Computed values

solid Fe(C13H19)2 (C13H19 has SMILES C=C(C)[CH-]C1=CCC2CC1C2(C)C) (P21 molecular crystal, primitive cell of 2 formula units) was studied in rev-vdW-DF2, where its mean Fe-C bond length equals 2.097 Å, its shortest intermolecular H-H contact equals 1.99 Å, its shortest intermolecular C-H contact equals 2.68 Å and its shortest intermolecular C-C contact equals 3.58 Å.

Within rev-vdW-DF2, solid Fe(C20H28) (C20H28 has SMILES CC(C)(C)C([c-]1cccc1)C([c-]1cccc1)C(C)(C)C) (molecular crystal, space group Pbca, 8 formula units per primitive cell) is found to have a mean Fe-C bond length of 2.025 Å, a shortest intermolecular H-H contact of 2.13 Å, a shortest intermolecular C-H contact of 2.75 Å, a shortest intermolecular C-C contact of 3.52 Å and a shortest intermolecular Fe-C contact of 4.09 Å.